With BEEF-vdW on rescaled rev-vdW-DF2 geometries, we obtain for Ir(111) with one Ir atom 2.2 Å below the surface replaced by I (remark: the same calculation in rev-vdW-DF2 missed its lab check on pure metals) a substitution energy (I taken from gaseous HI minus ½ H2, Ir returned to solid Ir) of 3.93 eV and a segregation energy (from the like site 4.4 Å deep, negative if this site is favored) of -0.46 eV.

With r²SCAN+rVV10, we obtain for the reaction MoOCl4 → MoOCl3* + Cl* at a full inhibitor layer of butanethiol (bound by BuSH → C4H9* + S* + ½ H2; 2.7 per nm²), less one molecule per cell, on clean W(110) (1.48 nm² supercell) a Bader charge of the reacting W atom at the transition state of 0.46 e, a Bader charge of the reacting Mo atom at the transition state of 1.20 e and a Bader charge of the reacting Cl atom at the transition state of -0.63 e.